Computed values

optB86b-vdW predicts that a bilayer of α-In2Se3 (fourfold side down) on α-In2Se3 (fourfold side up) midway between AcBbA BcCaB and AcBbA CaAbC stacking (+2% in-plane biaxial strain, sites labeled bottom to top, uppercase for anions and lowercase for cations) (remark: not checked against measurements; a layer's own planes slip at some shifts, so it may keep its form only by symmetry; sensitive to the choice of valence shells) has a total energy with respect to the AcBbA BcCaB configuration of 24.16 meV per unit cell and a vertical distance between the nearest atomic planes of adjacent layers of 3.149 Å.
r2SCAN with HSE06 band edges gives Ni on Si's site in 3C-SiC [F-43m] (remark: less sure for a partly filled d or f shell; this method missed its lab check) a (+2/+1) thermodynamic transition level above the valence band edge of 0.47 eV, a (+2/+1) thermodynamic transition level below the conduction band edge of 1.76 eV, a (+1/0) thermodynamic transition level above the valence band edge of 0.90 eV, a (+1/0) thermodynamic transition level below the conduction band edge of 1.33 eV, a (0/-1) thermodynamic transition level above the valence band edge of 1.35 eV and a (0/-1) thermodynamic transition level below the conduction band edge of 0.88 eV.
r2SCAN ΔSCF predicts that a Hf atom (bonded to 5 O at 2.06 to 2.45 Å and 1 C at 2.20 Å; 2.3 Å into the monoclinic HfO2(001) from the electrode's outer plane) in a stack of m-HfO2(001) between two TaC(001) contacts (remark: atoms' shifts narrowly missed their lab check; one small model of the interface; a final state screened by an electron from the metal, up to 1 eV under the poorly screened one; the oxide's binding energies are probably too high) has a Hf 4f binding energy relative to gas-phase HfF4 (solid referenced to the Fermi level, gas to the vacuum level) of -8.84 eV.
r²SCAN gives an extra Y atom in amorphous Si3N4 (mean over cells' lowest sites) (remark: not checked against measurements; a learned potential made the glass; the guest binds to a flaw of the glass in some cells; an electronic state is unsure; charge or spin leaves the guest in some cells) a (+1/0) thermodynamic transition level above the valence band edge of 2.27 eV.
transition-state theory on optB88-vdW//r2SCAN+rVV10 gives MoF6 adsorbed on H/O/TiN(111) with a full O layer on the next-layer N sites and an H:O ratio of 1:3, H sitting on O (10 Pa gas pressure, 0.93 nm² cell) (remark: not checked against measurements; includes a rearrangement of the surface) a log10 of the equilibrium site occupancy (fraction of sites) by the intact molecule at 250 °C, neglecting reactions of 0.0.
RPBE//r2SCAN+rVV10 gives the etch step (*Si)SiH3 + HF(g) → *SiH + SiH3F(g) (HF breaking the last Si-Si back bond) on Si(111) with every top Si atom bearing a single H (1.15 nm² surface cell) (remark: not checked against measurements) an adsorption energy before reaction (negative if bound) of 0.02 eV, a net reaction energy including product desorption, relative to the separated reactants of -1.02 eV, a reaction energy with products still adsorbed, relative to the separated reactants of -0.94 eV and an energy of the desorbed gaseous product relative to its adsorbed state of -0.08 eV.
HSE gives Ti_Si in β-Si3N4 [P6_3/m, #176] (charge-state-specific ground-state geometry) (remark: the supercell may bias an open shell's anisotropy; not checked against measurements) a variation in defect formation energy with Fermi level at the top of the valence band, charge state -2, isotropic volume change of -1.5% of 280 meV, a variation in defect formation energy with Fermi level at the top of the valence band, charge state -2, isotropic volume change of +1.5% of -285 meV, a ΔE_form (+2% biaxial strain, (001) plane, q = -2, E_F at VBM) of -496 meV, a ΔE_form (-1% strain, uniaxial stress ∥ [100], q = -2, E_F at VBM, most stable orientation) of -8 meV and a ΔE_form (+1% strain, uniaxial stress ∥ [100], q = -2, E_F at VBM, most stable orientation) of -166 meV.
r2SCAN on r2SCAN+rVV10 geometries predicts that the reaction Si-O + H2O → Si-OH + H-O of one molecule with one Si-O bond in Si40O40N18C10H14 model of amorphous SiOCN with 11 at.% hydrogen (one representative 1.63 Å bond in a 126° Si–O–Si linkage, with 2 O, 1 N and 1 C ligands on the attacked Si and 2 Si on the leaving O) (remark: not checked against measurements; the glass is a bond-switching model) has an initial-state energy (molecule next to the bond) referenced to the free gas and the bare glass of -0.59 eV.
HSE06 on r2SCAN geometries gives a Zn atom (neighbours O at 1.91, 1.92 and 1.96 Å; nearest metal In at 2.81 Å; 2.18 Å from the defect) at an O vacancy (charge +1; the missing O was bonded to 1 In, 1 Ga and 1 Zn; nearest metals In at 1.8 Å, Ga at 2.2 Å, Zn at 2.2 Å, Zn at 2.8 Å and Ga at 3.0 Å) in a-InGaZnO4 obtained at a quenching rate of 3 K ps⁻¹ (remark: a learned potential made the glass; it may ionize in a larger cell; this form is never the stable one in HSE06) a spin-up minus spin-down s-electron count in the atomic PAW sphere of 0.030 electrons, an on-site p spin magnetisation within the PAW radius of 0.033 electrons and a d-projected spin population within the atomic PAW sphere of 0.012 electrons.
PBEsol ΔSCF on r2SCAN+rVV10 geometries predicts that an N atom (bonded to 4 Mo of the surface) of reacted NF3 (split into N (on Mo) and 3 × F (on Mo)) on bare Mo(110) (coverage 0.89 per nm²) (remark: its lab check passed, but had no case like this; other products may be lower) has a N 1s core-level binding energy relative to E_F (calibrated against one experimental peak) of 396.92 eV.
HSE06//r2SCAN+rVV10 gives the removal of one surface atom as SiF4(g) on α-cristobalite SiO2(101) with 4.9 single silanols per nm², after replacing 4.9 OH per nm² by F (1.63 nm² cell) (remark: not checked against measurements; an upper bound) an energy cost of removal at the easiest site found, with any ligands abstracted from the surface of 11.25 eV.
scalar-relativistic LDA predicts that an isolated pair of neutral Si and Sb atoms (lowest electronic state found, relative to the separate atoms) (remark: not checked against measurements) has an energy relative to the separated atoms at R = 1.3 Å of 32.30 eV, an energy relative to the separated atoms at R = 1.4 Å of 20.64 eV, an energy relative to the separated atoms at R = 1.5 Å of 12.41 eV, an energy relative to the separated atoms at R = 1.6 Å of 6.610 eV, an energy relative to the separated atoms at R = 1.8 Å of -0.130 eV and an energy relative to the separated atoms at R = 2 Å of -2.968 eV.
optB88-vdW//r2SCAN+rVV10 gives the reaction O-H* + Ru(tmm)(CO)3 → O-Ru(CO)3(tmm·H)* (Ru(tmm)(CO)3 = tricarbonyl(trimethylenemethane)ruthenium) at a full inhibitor layer of butanethiol (bound by BuSH + OH* → C4H9S* + H2O; 3.3 per nm²) on a-HfO2 slab with 6.7 surface OH per nm² (1.19 nm² supercell) (remark: not checked against measurements; one patch of a glass that a learned potential made) a ΔE_rxn (separated reactants → adsorbed products) of 0.64 eV.
transition-state theory on r2SCAN+rVV10 gives the reaction RuO4 → RuO3* + O* at a full inhibitor layer of pyrrole (bound by pyrrole → C4H4N* + ½ H2; 4.0 per nm²), less one molecule per cell, on clean copper (111) surface (10 Pa gas pressure, 1.48 nm² cell) (remark: not checked against measurements; a structure isn't fully relaxed; with estimated vibrations) a log10 of the backward rate constant (s⁻¹) at 250 °C of 8.9.
rev-vdW-DF2 predicts that Mo(PF3)4 on Si-terminated Mo3Si(110) has a shortest adsorbate-to-substrate Mo–Si bond distance of 2.73 Å, a shortest Mo(adsorbate)–Mo(surface) bond length of 2.97 Å, a d_max(Mo-P) within the adsorbate of 2.36 Å and a d_max(F-P) within the adsorbate of 1.59 Å.
PBEsol ΔSCF on r2SCAN+rVV10 geometries predicts that a C atom (bonded to H, 2 C and Mg, and to Ti of the surface) of intact adsorbed MgCp2 on bare C54-phase TiSi2(001) (0.64 nm⁻² coverage) (remark: its lab check passed, but had no case like this; the thin slab distorts; the surface is metastable, as it has a lower form; partly dissociated, with a bond stretched by over 18%) has a C 1s core-level binding energy relative to E_F (calibrated against one experimental peak) of 284.51 eV.
harmonic transition-state theory on RPBE//rev-vdW-DF2 predicts that the surface reaction SiH3SiH2SiH2_ads → SiH3SiH2_ads + SiH2_ads on CoSi2(111), Si termination (remark: a bond is so stretched that an adsorbate may be little more than its pieces) has a log10 of the site-normalized backward rate constant in s⁻¹ at unit coverages, 300 °C of 3.3.
HSE06 ΔSCF predicts that an O atom (bonded to 3 Ga at 1.88 to 2.00 Å; 2.9 Å from the defect's centre; 4.8 Å into the amorphous InGaZnO4 from the interface) at an O vacancy (charge 0; 6.5 Å into the amorphous InGaZnO4 from the interface) in a stack of amorphous HfO2 on amorphous InGaZnO4 (remark: atoms' shifts narrowly missed their lab check; one small model of the interface) has an O 1s CLS vs. mean BE inside defect-free a-InGaZnO4 of 0.72 eV.
RPBE//rev-vdW-DF2 gives Co(CH2CHCH2)* dissociation to Co* + CH2CHCH2* over Al/Co-terminated CoAl(110) (remark: the program warned about an electronic state; the saddle has no imaginary mode on a rigid slab) a forward activation barrier from the adsorbed reactant of 0.98 eV.
r2SCAN with semicore states gives an O atom (bonded to 2 In and 1 Ga at 1.85 to 2.14 Å) in amorphous In-Ga-Zn-O (In:Ga:Zn = 4:1:1) (undefected host, quenched structure no. 2) (remark: such values missed their lab check; a learned potential made the glass) a ¹⁷O quadrupolar coupling constant C_Q of 4.86 MHz.
r2SCAN+rVV10//rev-vdW-DF2 predicts that the sublimation Zn2(C8H18NO)2(Et)2(s) → Zn2(C8H18NO)2(Et)2(g) (C8H18NO has SMILES CC(CC(C)(C)[O-])N(C)C) (molecular solid, P-1, 1 f.u. per primitive cell) (remark: the same calculation in rev-vdW-DF2 missed its lab check on differences between like compounds) has a static-lattice sublimation energy of 146.8 kJ mol⁻¹ and an enthalpy of sublimation at 298 K of 143.3 kJ mol⁻¹.
transition-state theory on HSE06-D3(BJ)//r2SCAN+rVV10 predicts that the reaction [C5H9O2]* + MoO2Cl2 → Cl* + [C5H9O2]MoO2Cl at a full inhibitor layer of pivalic acid (bound by tBuCOOH + OH* → C5H9O2* + H2O; 3.6 per nm²), less one molecule per cell, on a-Al2O3 slab with 7.2 surface OH per nm² (10 Pa gas pressure, 1.11 nm² cell) (remark: not checked against measurements; from a constrained structure, not a true saddle; one patch of a glass that a learned potential made; the products lie above the transition state; the slab has a lower form; with estimated vibrations) has a log10 of the surface reaction rate constant relative to the adsorbed state, k in s⁻¹, T = 400 °C of -2.2.
r2SCAN+rVV10 gives Ga in place of Zn at the 180° domain wall on (11-20) in wurtzite ZnO (the armchair inversion boundary, charge +1, one defect per 116 Å² of wall, wall moving held flat) (remark: not checked against measurements) a domain-wall motion barrier without the defect, for the same wall area of 0.975 eV.
LDA gives La/N co-doped CaTiO3 perovskite (1 La replacing Ca and 1 N replacing O per 8 f.u.) (lowest-energy configuration found, zero stress, space group P1, pseudocubic axes with a ≤ b ≤ c) (remark: not checked against measurements; functionals disagree on how polar it is; includes local shifts around the defects) a site-averaged Ti polar displacement δ_a of 0.009 Å, a mean polar off-centring of titanium along the b axis of 0.019 Å and an average Ti polar off-centering along c of 0.003 Å.